Compound & Symmetry & Case & Method & Remark & Electron affinity [eV] \\
\hline
monoclinic MoSeTe & Cm & atomically thin sheet, 2-layer slab & rev-vdW-DF2 & doubtful & 4.4 \\
rock-salt CsCl & Fm-3m & (110) surface, 14.6 Å film & MS2 & - & 0.8 \\
monteponite (CdO) & - & (001)-oriented surface, film 4.7 angstroms in thickness & r2SCAN meta-GGA & - & 4.6 \\
PbIBr & - & atomically thin sheet & r²SCAN+rVV10 & - & 3.9 \\
monoclinic Sb$_2$S$_3$ & C2/m & atomically thin sheet, 2-layer slab & HSE06@PBE & - & 4.6 \\
orthorhombic Al$_2$YN$_3$ & Cmc2$_1$ & (110)-oriented surface, film 15.0 angstroms in thickness & HSE06@PBE & - & 1.4 \\
trigonal HgMgSe$_2$ & P3m1 & (11-20)-oriented surface, film 4.3 angstroms in thickness & HSE06@PBE & - & 3.5 \\
HfS$_2$ & - & atomically thin sheet & DFT (PBEsol) & - & 5.2 \\